ωB97M-V//r2SCAN+rVV10 gives the reaction InCH3(g) → InCH3* (adsorption of a growth species) on clean (110) surface of InSb (1.80 nm² cell) (remark: not checked against measurements) an adsorption energy (negative if bound) of -1.40 eV.
BEEF-vdW on rescaled rev-vdW-DF2 geometries predicts that the nitrogen atom adsorbed on the (0001) surface of titanium (1.9 N atoms/nm², most stable site) (remark: the same calculation in rev-vdW-DF2 missed its lab check on pure metals; magnetic, but relaxed without spin) has an adsorption energy (N taken from gaseous NH3 minus 3/2 H2, negative if exothermic) of -1.96 eV.
rev-vdW-DF2//r2SCAN+rVV10 predicts that the reaction P2(g) → P2* (adsorption of a growth species) on pristine GaP(110) (1.25 nm² cell) (remark: not checked against measurements) has an adsorption energy (negative if bound) of -1.15 eV.
BEEF-vdW on rescaled rev-vdW-DF2 geometries gives the sulfur atom adsorbed on the (111) surface of molybdenum (1.9 S atoms/nm², most stable site) (remark: the same calculation in rev-vdW-DF2 missed its lab check on pure metals) an adsorption energy (S taken from gaseous H2S minus H2, negative if exothermic) of -2.58 eV.